Computed values

Crystal & Symmetry & Functional & Result \\
\hline
La$_6$NiAg$_2$ intermetallic & P2$_1$/c, #14 & r²SCAN & avg. Bader charge (La) 0.81 e; avg. Bader charge (Ni) -1.54 e; avg. Bader charge (Ag) -1.65 e \\
trigonal K$_3$ErV$_2$O$_8$ & - & r²SCAN & avg. Bader charge (K) 0.87 e; avg. Bader charge (Er) 2.24 e; avg. Bader charge (V) 2.24 e; avg. Bader charge (O) -1.17 e \\
BaSn(IO$_3$)$_6$ & R3, #146 & r²SCAN & avg. Bader charge (Ba) 1.73 e; avg. Bader charge (Sn) 2.65 e; avg. Bader charge (I) 2.71 e; avg. Bader charge (O) -1.15 e \\
Cs$_3$Ru$_2$Cl$_9$ (cesium ruthenium chloride) & P6$_3$/mmc, #194 & r2SCAN+rVV10 & avg. Bader charge (Cs) 0.87 e; avg. Bader charge (Ru) 1.14 e; avg. Bader charge (Cl) -0.54 e \\
Bi2ZnCoO6 & R3 & r2SCAN+U & avg. Bader charge (Bi) 2.04 e; avg. Bader charge (Zn) 1.38 e; avg. Bader charge (Co) 1.54 e; avg. Bader charge (O) -1.16 e \\
SnMo(PO$_4$)$_2$ & C2/m, #12 & r2SCAN+U & avg. Bader charge (Sn) 1.62 e; avg. Bader charge (Mo) 2.50 e; avg. Bader charge (P) 3.88 e; avg. Bader charge (O) -1.48 e \\
LiBiMgO$_4$ (lithium bismuth magnesium oxide) & Imma, #74 & r²SCAN & avg. Bader charge (Li) 0.91 e; avg. Bader charge (Bi) 2.53 e; avg. Bader charge (Mg) 1.75 e; avg. Bader charge (O) -1.30 e \\
RuIrGa$_2$ intermetallic & P4/mmm, #123 & r²SCAN & avg. Bader charge (Ru) -0.52 e; avg. Bader charge (Ir) -0.99 e; avg. Bader charge (Ga) 0.75 e \\
Ba8As3PBr4 & R-3m & r2SCAN+rVV10 & avg. Bader charge (Ba) 1.36 e; avg. Bader charge (As) -1.87 e; avg. Bader charge (P) -1.90 e; avg. Bader charge (Br) -0.85 e \\
Li$_4$SrBr$_6$ (lithium strontium bromide) & Cmcm, #63 & r²SCAN & avg. Bader charge (Li) 0.91 e; avg. Bader charge (Sr) 1.59 e; avg. Bader charge (Br) -0.88 e \\
Ba2AsS3Cl & Pnma & r2SCAN+rVV10 & avg. Bader charge (Ba) 1.53 e; avg. Bader charge (As) 0.73 e; avg. Bader charge (S) -0.99 e; avg. Bader charge (Cl) -0.83 e \\
CoSn$_2$O$_5$ (cobalt tin oxide) & Cmcm, #63 & r2SCAN+U & avg. Bader charge (Co) 1.42 e; avg. Bader charge (Sn) 2.57 e; avg. Bader charge (O) -1.31 e \\
IrCuIn2 & Amm2 & r²SCAN & avg. Bader charge (Ir) -1.03 e; avg. Bader charge (Cu) -0.20 e; avg. Bader charge (In) 0.62 e \\
YInS$_3$ (yttrium indium sulfide) & R-3, #148 & r²SCAN & avg. Bader charge (Y) 2.05 e; avg. Bader charge (In) 1.48 e; avg. Bader charge (S) -1.18 e \\
CaMg9Ga3 & C2/m & r²SCAN & avg. Bader charge (Ca) 1.30 e; avg. Bader charge (Mg) 1.00 e; avg. Bader charge (Ga) -3.22 e \\
tungsten(VI) oxytetrachloride & I4, #79 & r2SCAN+rVV10 & avg. Bader charge (W) 2.71 e; avg. Bader charge (O) -0.97 e; avg. Bader charge (Cl) -0.43 e \\